* cubic Rb₂CoF₆ (#225), -3.6% [001] uniaxial strain, lateral dimensions fixed: PBEsol net magnetic moment μ 0.1 μ_B/atom
* tetragonal CeSF (#129): mTASK net magnetic moment μ 0.3 μ_B/atom
* CrPd3 (I4/mmm), at 7.5 GPa: LAK net magnetic moment μ 0.8 μ_B/atom
* tetragonal MgMnRu₄Ga₂ (#123): LDA net magnetic moment μ 0.3 μ_B/atom